Relaxed structures from a DFT study of La on Si's site in GeSi3 (P-4m2)

They can include metastable forms and reference structures, such as a clean host or a free molecule. Learned potentials proposed many of the starting structures, and made any amorphous part.

A periodic cell (Ge12LaSi35, atomic moments summing to 0.5 μB), relaxed in r2SCAN with forces of up to 0.15 eV/Å left:
48
Lattice="-3.8855 -7.7711 -5.4926 3.8855 -7.7711 5.4926 -7.7711 3.8855 5.4926" pbc="T T T"
Si -1.994 -5.828 -2.767
Si -6.672 -5.9 -2.104
Si -1.953 -11.655 -1.514
Si -1.883 -7.757 -1.435
Si -1.867 -3.932 -1.418
Si -5.79 -7.899 -1.349
Si -5.846 -3.852 -1.304
Ge -3.84 -11.673 -0.012
Ge -3.807 -7.788 -0.011
Ge -3.808 -3.884 -0.021
Ge -7.79 -3.858 0.076
Si 0.041 -1.894 1.344
La -0.735 -13.018 1.394
Si -3.858 -9.735 1.384
Si 0.038 -9.679 1.4
Si -7.718 -5.864 1.391
Si -3.812 -5.824 1.354
Si 0.046 -5.803 1.395
Si -3.862 -1.976 1.419
Si -7.791 -1.939 1.487
Si -5.795 -9.796 2.734
Si -1.925 -9.758 2.736
Si -1.893 -5.869 2.736
Si -9.695 -5.803 2.7
Si -5.736 -5.847 2.698
Si -1.885 -1.988 2.713
Si -5.806 -1.972 2.761
Si -5.648 -7.817 3.982
Si -5.802 -11.711 4.094
Si 2 -7.855 4.072
Si -1.891 -7.81 4.09
Si -5.784 -3.921 4.079
Si -1.907 -3.926 4.066
Si -5.788 -0.044 4.098
Ge -7.653 -7.146 4.955
Ge -7.73 -11.607 5.491
Ge -3.826 -7.82 5.523
Ge 0.069 -7.84 5.48
Ge -3.847 -3.922 5.494
Ge -7.735 -3.849 5.491
Ge -3.861 -0.084 5.538
Ge -7.725 0.024 5.511
Si -0.076 -5.881 6.85
Si -3.881 -5.862 6.879
Si -3.878 -2.019 6.931
Si -5.803 -5.89 8.222
Si -1.947 -5.871 8.243
Si -5.808 -2.02 8.257

A periodic cell (Ge12LaSi35, charge -1), relaxed in r2SCAN with forces of up to 0.19 eV/Å left:
48
Lattice="-3.8855 -7.7711 -5.4926 3.8855 -7.7711 5.4926 -7.7711 3.8855 5.4926" pbc="T T T"
Si -1.978 -5.825 -2.739
Si -5.997 -5.95 -2.519
Si -2.017 -11.668 -1.499
Si -1.925 -7.757 -1.414
Si -1.9 -3.927 -1.39
Si -5.862 -7.882 -1.305
Si -5.866 -3.949 -1.339
Ge -3.858 -7.805 0.015
Ge -0.003 -7.718 0.048
Ge -7.792 -3.88 0.049
Ge -3.855 -3.902 -0.009
Ge 0.005 -3.869 0.058
La -0.336 -12.93 0.868
Si -3.873 -9.749 1.416
Si -0.009 -9.726 1.429
Si -7.748 -5.847 1.404
Si -3.843 -5.838 1.38
Si -3.863 -1.992 1.431
Si 0.009 -1.911 1.392
Si 0.003 -5.796 1.452
Si -7.785 -1.965 1.488
Si 1.928 -9.791 2.737
Si -9.709 -5.797 2.719
Si -5.779 -5.839 2.723
Si -5.822 -9.794 2.754
Si -1.951 -9.795 2.789
Si -1.938 -5.878 2.779
Si 1.937 -5.918 2.798
Si -5.806 -1.971 2.773
Si -1.916 -1.986 2.765
Si -5.745 -7.819 4.036
Si -5.812 -11.742 4.073
Si 1.951 -7.88 4.078
Si -1.92 -7.834 4.117
Si -5.833 -3.907 4.102
Si -1.934 -3.934 4.108
Si -5.833 -0.038 4.117
Ge -7.762 -6.614 4.626
Ge -7.756 3.798 5.437
Ge -3.866 -7.827 5.533
Ge 0.043 -7.83 5.518
Ge -3.888 -3.913 5.512
Ge 0.013 -3.937 5.535
Ge -3.915 -0.061 5.562
Si -3.906 -5.866 6.894
Si 0.001 -5.901 6.938
Si -3.907 -1.998 6.946
Si -1.951 -5.892 8.23

A periodic cell (Ge24LaSi71, charge -1), relaxed in r2SCAN:
96
Lattice="7.7711 0 -10.9852 3.8855 11.6566 -5.4926 7.7711 3.8855 10.9852" pbc="T T T"
Si 9.738 9.714 -13.752
Si 9.719 7.783 -12.411
Si 9.666 11.599 -12.334
Si 13.639 11.602 -12.347
Ge 11.655 7.771 -11.007
Ge 11.655 11.643 -10.996
Ge 7.763 0.225 -10.892
La 7.741 2.99 -9.659
Si 11.633 5.83 -9.602
Si 7.762 6.051 -9.582
Si 11.656 9.708 -9.588
Si 15.537 13.599 -9.594
Si 7.744 9.815 -9.528
Si 9.703 5.808 -8.25
Si 13.592 13.589 -8.257
Si 9.884 1.816 -8.198
Si 5.811 9.712 -8.216
Si 9.715 9.711 -8.241
Si 13.6 9.699 -8.245
Si 5.778 3.818 -6.907
Si 9.743 3.82 -6.922
Si 5.82 7.769 -6.896
Si 9.702 7.76 -6.901
Si 13.588 7.762 -6.9
Si 5.77 11.648 -6.862
Si 9.705 11.664 -6.911
Si 13.598 11.652 -6.909
Ge 7.765 3.852 -5.541
Ge 11.661 3.893 -5.503
Ge 7.764 7.762 -5.496
Ge 11.645 7.776 -5.501
Ge 15.539 11.644 -5.504
Ge 7.763 11.65 -5.513
Ge 11.647 11.679 -5.527
Si 7.764 1.935 -4.105
Si 3.874 2.003 -4.094
Si 7.772 5.804 -4.118
Si 11.662 5.835 -4.094
Si 3.885 5.906 -4.113
Si 7.766 9.715 -4.096
Si 11.632 9.747 -4.127
Si 15.534 9.716 -4.087
Si 3.888 9.833 -4.128
Si 11.706 13.612 -4.106
Si 15.561 13.598 -4.099
Si 5.817 1.944 -2.768
Si 1.959 5.826 -2.76
Si 5.826 5.819 -2.775
Si 9.713 5.809 -2.767
Si 5.818 9.71 -2.769
Si 9.71 9.705 -2.762
Si 13.569 9.709 -2.767
Si 9.795 13.581 -2.755
Si 13.623 13.606 -2.758
Si 13.595 5.785 -2.749
Si 2 3.849 -1.43
Si 5.823 3.884 -1.418
Si 9.716 3.874 -1.414
Si 13.645 3.874 -1.374
Si 13.525 7.738 -1.436
Si 5.827 7.767 -1.431
Si 9.709 7.759 -1.417
Si 9.722 11.644 -1.404
Si 13.589 11.67 -1.418
Ge 15.533 8.944 -0.85
Ge 3.902 3.849 0.026
Ge 7.767 3.893 -0.021
Ge 11.659 3.878 -0.016
Ge 11.63 7.737 0.032
Ge 7.763 7.774 -0.015
Ge 7.794 11.625 0.028
Ge 11.657 11.661 -0.004
Ge 15.541 11.85 -0.027
Si 3.982 1.909 1.428
Si 7.714 5.834 1.391
Si 11.554 5.795 1.433
Si 7.791 9.697 1.425
Si 11.653 9.714 1.398
Si 11.643 13.6 1.416
Si 5.79 5.818 2.735
Si 9.626 5.823 2.747
Si 13.588 9.689 2.747
Si 9.694 13.606 2.749
Si 13.41 5.693 2.809
Si 9.724 9.702 2.762
Si 5.83 3.873 4.077
Si 9.699 3.888 4.095
Si 9.704 7.767 4.096
Si 9.712 11.665 4.085
Ge 7.761 3.88 5.497
Ge 11.625 3.93 5.529
Ge 7.759 7.775 5.488
Ge 11.642 7.835 5.497
Ge 11.655 11.736 5.484
Si 7.768 5.833 6.896
Si 9.714 5.788 8.235

A periodic cell (Ge12LaSi35, charge -2, atomic moments summing to 0.3 μB), relaxed in r2SCAN with forces of up to 0.20 eV/Å left:
48
Lattice="-3.8855 -7.7711 -5.4926 3.8855 -7.7711 5.4926 -7.7711 3.8855 5.4926" pbc="T T T"
Si -2.04 -5.835 -2.78
Si -6.72 -5.876 -2.141
Si -1.993 -11.701 -1.544
Si -1.887 -7.78 -1.45
Si -5.795 -7.859 -1.378
Si -5.788 -3.854 -1.351
Si -1.864 -3.949 -1.411
Ge -3.814 -7.799 -0.022
Ge -3.803 -3.877 -0.005
Ge -7.729 -3.873 0.057
La -0.751 -12.852 1.271
Si 0.044 -1.873 1.338
Si -3.868 -9.754 1.376
Si -7.71 -5.874 1.389
Si -3.831 -5.833 1.362
Si 0.031 -5.806 1.401
Si -3.867 -1.966 1.426
Si 0.026 -9.695 1.468
Si -7.803 -1.961 1.511
Si -5.758 -5.89 2.734
Si -1.905 -5.865 2.734
Si -9.682 -5.83 2.69
Si -1.888 -1.965 2.711
Si -5.791 -9.832 2.754
Si -1.943 -9.745 2.752
Si 1.94 -5.937 2.77
Si -5.809 -1.984 2.775
Si -5.718 -7.872 4.039
Si -5.776 -11.747 4.101
Si 2.016 -7.866 4.095
Si -1.946 -7.814 4.079
Si -5.799 -3.936 4.077
Si -1.938 -3.918 4.052
Si -5.774 -0.053 4.104
Ge -7.729 -6.809 4.749
Ge 0.04 -7.852 5.437
Ge 0.02 -3.916 5.446
Ge -7.703 -11.55 5.527
Ge -3.859 -7.849 5.543
Ge -7.746 -3.875 5.504
Ge -3.865 -3.937 5.508
Ge -3.844 -0.1 5.543
Ge -7.717 0.028 5.522
Si -0.066 -5.897 6.79
Si -3.884 -5.885 6.904
Si -3.883 -2.036 6.949
Si -1.901 -5.895 8.232
Si -5.813 -5.892 8.257
